We ran DFT (PBEsol) on trigonal platinum diantimonide(11$\bar{2}$0) surface [P$\bar{3}$m1] (7.9 Å thick film) and found that its electron work function is 4.65 eV.
When fcc iron(110) surface [Fm$\bar{3}$m] (7.4 Å thick film) is calculated with EAM (force field), the specific surface energy is 2.38 J m⁻². In experiments on Fe (γ, Fm-3m), the mean surface energy is 2.1 J/m² (polycrystal).
When V$_\text{Al}^{×}$ in monoclinic Al$_{2}$Zr$_{5}$C$_{3}$ [C2/m] (simulation box of 30 atoms) is calculated with DFT (PBEsol), the near-Fermi-level density of states (DOS, window half-width ≈ 0.4 eV) is 0.426 states/eV per atom.
When Zr$_\text{Nb}$ in cubic niobium iron antimonide [F$\bar{4}$3m] (12.5% Zr substitution) is calculated with DFT (PBE), the theoretical electronic gap between occupied and empty levels is 0.000 eV.